DFT results

At the DFT-r2SCAN level, Mn2Pd4AlSn [R-3m] shows a σ$_{abs}$/V for a small spherical nanoparticle in water at λ = 400–700 nm of 28 μm²/μm³ and a σ$_{abs}$/V for a small spherical nanoparticle in water at λ = 700–1350 nm of 5.5 μm²/μm³.
At the r²SCAN+rVV10 level, RbAuCl$_2$ [R-3m] shows a valence-band separation E$_{v1}$ − E$_{v2}$ of 0.00 eV.
According to DFT-r2SCAN, LaPt$_3$Au$_2$ [P6/mmm] has an ω$_p$ of 4.18 eV, a √⟨v_F²⟩ of 5.36 ×10⁵ m/s, a product of resistivity and mean free path of 16.6 ×10⁻¹⁶ Ω m², a minimum plasma frequency of 3.71 eV, a maximum plasma frequency of 4.99 eV and a product of bulk resistivity and mean free path (ρ$_{0λ}$) along the optimal axis of 12.9 ×10⁻¹⁶ Ω m².
At the r²SCAN+U level, InGaMo2O8 [P-3m1] shows a 4p orbital population per Ga atom (occupied states) of 0.7, a mean energy of the filled gallium 4p states measured from the valence band edge of -5.29 eV, a 4d orbital population per Mo atom (occupied states) of 3.4, a mean energy of the filled molybdenum 4d states measured from the valence band edge of -4.52 eV, a 2p orbital population per O atom (occupied states) of 4.8 and a mean energy of the filled oxygen 2p states measured from the valence band edge of -2.94 eV.